Calculated properties

| compound | space group | functional | result |
|---|---|---|---|
| ordered Ta2.5Nb0.5W2 | P4/mmm | DFT (r2SCAN) | density of states at the Fermi energy including spin-orbit interaction 0.88 per eV per atom; atomization energy per atom with SOC 7.51 eV atom⁻¹ |
| C10H22Cl2N2O4 | P-1 | r2SCAN+rVV10 | average Bader volume of C 7.6 Å³; average Bader volume of H 5.7 Å³; average Bader volume of O 16.7 Å³; average Bader volume of N 13.2 Å³; average Bader volume of Cl 32.4 Å³ |